Simulation summary

crystal & system & functional & remark & isotropic hyperfine parameter a for In-115 [MHz] & ¹¹⁵In hyperfine interaction along the principal axis of weakest coupling [MHz] & A$_{mid}$(¹¹⁵In) (hyperfine principal value of intermediate magnitude) [MHz] & principal hyperfine parameter A$_{ii}$ of ¹¹⁵In (largest in magnitude) [MHz] \\
\hline
amorphous In-Zn oxide (In:Zn = 1:1) & In atom (neighbours O at 2.08, 2.10, 2.14, 2.27 and 2.32 Å; nearest metal In at 3.23 Å; 3.03 Å from the defect) at interstitial H (charge 0; as H on metal; nearest metals Zn at 1.7 Å, In at 2.1 Å, Zn at 2.4 Å, Zn at 2.9 Å and In at 3.0 Å) & LAK on r2SCAN geometries & a learned potential made the glass; the structure isn't a minimum in HSE06; the isotropic part lacks core polarization; this form is never the stable one in HSE06 & -51.2 & -50.1 & -50.5 & -53.0 \\
a-In-Ga-O (cation ratio In:Ga = 1:5) & In atom (neighbours O at 2.09, 2.10, 2.11, 2.18 and 2.24 Å; nearest metal Ga at 3.19 Å; 4.28 Å from the defect) at an O vacancy (charge +1; the missing O was bonded to 1 In and 3 Ga; nearest metals Ga at 1.9 Å, Ga at 2.2 Å, Ga at 2.3 Å, In at 2.5 Å and Ga at 3.4 Å) & HSE06 on r2SCAN geometries & not checked against measurements; a learned potential made the glass; this method's Ga and In couplings were 30 to 70% too small in two measured radicals; the isotropic part lacks core polarization; this form is never the stable one in HSE06 & 105 & 103 & 103 & 109 \\
amorphous InGaZnO_x (In/Ga/Zn molar ratio 4/2/3) & In atom (neighbours O at 2.02, 2.10, 2.16, 2.18 and 2.20 Å; nearest metal Ga at 3.04 Å; 3.14 Å from the defect) at interstitial H (charge 0; as H on metal; nearest metals Zn at 1.8 Å, Ga at 2.6 Å, Zn at 2.8 Å, In at 2.8 Å and In at 3.1 Å) & r²SCAN & a learned potential made the glass; the structure isn't a minimum in HSE06; this method's Ga and In couplings were 30 to 70% too small in two measured radicals; the isotropic part lacks core polarization; this form is never the stable one in HSE06 & -29.9 & -29.2 & -29.4 & -31.0 \\
amorphous InGaZnO_x (In/Ga/Zn molar ratio 3/1/2) & In atom (neighbours O at 2.08, 2.11, 2.13, 2.20 and 2.34 Å; H at 2.01 Å; nearest metal Zn at 3.12 Å; 2.01 Å from the defect) at an O vacancy holding two H (charge +1; as two H on metals; the missing O was bonded to 2 In, 1 Ga and 1 Zn; nearest metals In at 2.1 Å, In at 2.1 Å, Ga at 2.3 Å, Zn at 2.8 Å and Ga at 3.3 Å) & HSE06 on r2SCAN geometries & a learned potential made the glass; this method's Ga and In couplings were 30 to 70% too small in two measured radicals; the isotropic part lacks core polarization; this form is never the stable one in HSE06 & -48.0 & -46.0 & -48.1 & -49.9 \\
amorphous InGaZnO_x (In/Ga/Zn molar ratio 1/1/4) & In atom (neighbours O at 2.07, 2.10, 2.10, 2.24 and 2.33 Å; nearest metal Zn at 3.06 Å; 4.61 Å from the defect) at an O vacancy (charge +1; the missing O was bonded to 2 Ga and 1 Zn; nearest metals Ga at 1.6 Å, Zn at 1.8 Å, Ga at 2.0 Å, Ga at 3.3 Å and Ga at 3.4 Å) & LAK on r2SCAN geometries & not checked against measurements; a learned potential made the glass; it may ionize in a larger cell; the isotropic part lacks core polarization; this form is never the stable one in HSE06 & 297 & 292 & 293 & 308 \\
amorphous In-Ga-Zn oxide (In:Ga:Zn = 1:1:2) & In atom (neighbours O at 2.05, 2.05, 2.13, 2.30 and 2.61 Å; nearest metal Zn at 3.15 Å; 6.39 Å from the defect) at an O vacancy holding one H (charge 0; as H on metal; the missing O was bonded to 1 Ga and 2 Zn; nearest metals Ga at 1.8 Å, Zn at 2.1 Å, Zn at 2.7 Å, Zn at 2.8 Å and Zn at 3.7 Å) & LAK on r2SCAN geometries & not checked against measurements; a learned potential made the glass; it may ionize in a larger cell; the isotropic part lacks core polarization; this form is never the stable one in HSE06 & 66.0 & 65.0 & 65.0 & 68.0 \\
amorphous In-Zn oxide (In:Zn = 1:2) & In atom (neighbours O at 2.09, 2.13, 2.15, 2.20 and 2.22 Å; nearest metal Zn at 2.95 Å; 4.9 Å from the defect) at an O vacancy (charge +1; the missing O was bonded to 2 In and 2 Zn; nearest metals In at 2.0 Å, Zn at 2.1 Å, In at 2.2 Å, Zn at 2.9 Å and Zn at 3.5 Å) & r²SCAN & not checked against measurements; a learned potential made the glass; it may ionize in a larger cell; this method's Ga and In couplings were 30 to 70% too small in two measured radicals; the isotropic part lacks core polarization; this form is never the stable one in HSE06 & 111 & 109 & 110 & 113 \\
amorphous In-Ga-Zn oxide (In:Ga:Zn = 2:1:1) & In atom (neighbours O at 2.00, 2.07, 2.12, 2.16 and 2.39 Å; nearest metal In at 3.19 Å; 2.89 Å from the defect) at interstitial H (charge 0; as H on metal; nearest metals Ga at 1.9 Å, Zn at 2.6 Å, Ga at 2.7 Å, Ga at 2.8 Å and In at 2.9 Å) & HSE06 on r2SCAN geometries & a learned potential made the glass; this method's Ga and In couplings were 30 to 70% too small in two measured radicals; the isotropic part lacks core polarization; this form is never the stable one in HSE06 & -30.5 & -30.0 & -30.6 & -31.0 \\
amorphous In-Ga-Zn oxide (In:Ga:Zn = 5:1:6) & In atom (neighbours O at 2.07, 2.09, 2.13, 2.21 and 2.39 Å; nearest metal In at 3.27 Å; 2.24 Å from the defect) at an O vacancy (charge +1; the missing O was bonded to 4 In; nearest metals In at 1.7 Å, In at 2.2 Å, In at 2.3 Å, In at 2.4 Å and Zn at 3.7 Å) & HSE06 on r2SCAN geometries & not checked against measurements; a learned potential made the glass; it may ionize in a larger cell; this method's Ga and In couplings were 30 to 70% too small in two measured radicals; the isotropic part lacks core polarization; this form is never the stable one in HSE06 & 450 & 442 & 443 & 464 \\
amorphous InGaZnO_x (In/Ga/Zn molar ratio 2/3/1) & In atom (neighbours O at 2.06, 2.17, 2.25 and 2.25 Å; nearest metal Zn at 2.94 Å; 3.85 Å from the defect) with the most spin in its sphere at an O vacancy holding one H (charge 0; as H on metal; the missing O was bonded to 1 In and 2 Ga; nearest metals In at 2.0 Å, Zn at 2.2 Å, In at 3.1 Å, Ga at 3.2 Å and Ga at 3.2 Å) & LAK on r2SCAN geometries & not checked against measurements; a learned potential made the glass; the isotropic part lacks core polarization; this form is never the stable one in HSE06 & 4414 & 4316 & 4316 & 4609 \\
amorphous InGaZnO_x (In/Ga/Zn molar ratio 1/3/6) & In atom (neighbours O at 2.08, 2.14, 2.16, 2.18 and 2.19 Å; nearest metal Zn at 2.93 Å; 3.89 Å from the defect) at an O vacancy holding one H (charge 0; as H on metal; the missing O was bonded to 1 In and 2 Zn; nearest metals Zn at 1.8 Å, In at 2.2 Å, Zn at 2.5 Å, Zn at 2.8 Å and Zn at 3.0 Å) & r²SCAN & not checked against measurements; a learned potential made the glass; it may ionize in a larger cell; this method's Ga and In couplings were 30 to 70% too small in two measured radicals; the isotropic part lacks core polarization; this form is never the stable one in HSE06 & 132 & 125 & 127 & 145 \\
amorphous In-Ga-Zn oxide (In:Ga:Zn = 1:2:1) & In atom (neighbours O at 2.09, 2.13, 2.15, 2.21, 2.28 and 2.41 Å; nearest metal Ga at 3.15 Å; 5.06 Å from the defect) at an O vacancy (charge +1; the missing O was bonded to 2 Ga and 1 Zn; nearest metals Ga at 1.7 Å, Zn at 2.0 Å, Ga at 2.6 Å, Zn at 3.4 Å and Ga at 3.5 Å) & HSE06 on r2SCAN geometries & not checked against measurements; a learned potential made the glass; this method's Ga and In couplings were 30 to 70% too small in two measured radicals; the isotropic part lacks core polarization; this form is never the stable one in HSE06 & 38.9 & 37.0 & 37.2 & 42.5 \\